Calculated properties

Task: estimate the PET-MAD-S 1.6 (machine-learned potential) result for CsLi2F3 (I4/mmm).
Answer: E$_{f}$ -3.04 eV per atom

Q: What does DFT (PBEsol) give for Y$_{2}$Rh$_{4}$AlGa$_{3}$ (Amm2, orthorhombic)?
A: The N(E) within ~0.4 eV of E$_{F}$ is 0.476 states/eV per atom, the arithmetic mean of the Voigt and Reuss shear moduli is 43.55 GPa, the modulus of elasticity (Hill average) is 117.6 GPa, the max. Γ phonon freq. (computed cell) is 363.3 1/cm, the enthalpy of mixing ΔH$_{mix}$ from the I4/mmm end members YRh$_{2}$Ga$_{2}$ and YRh$_{2}$Al$_{2}$ is -5.322 meV per atom and the isotropic Poisson ratio (VRH) is 0.350.